ωB97X-D3(BJ) gives the saddle point for the gas-phase SiH₂FN(CH₃)₂ + HF → SiHF₂N(CH₃)₂ + H₂ protonolysis reaction (singlet PES) a forming-bond distance r(H–H) of 0.98 angstrom and a Mayer bond order of the forming H-H bond of 0.45.